According to HSE06 hybrid DFT, Si on the Hf site adjacent to Nb on the Hf site in monoclinic HfO<sub>2</sub> (global-minimum configuration found for each charge state) (remark: the supercell may bias an open shell's anisotropy; not checked against measurements) has a rate of change of formation energy with (001) in-plane biaxial tensile strain at charge 0 of 107 meV/% and a strain coefficient of the formation energy for uniaxial stress along [100], tension positive, charge state q = 0 of -36 meV/%.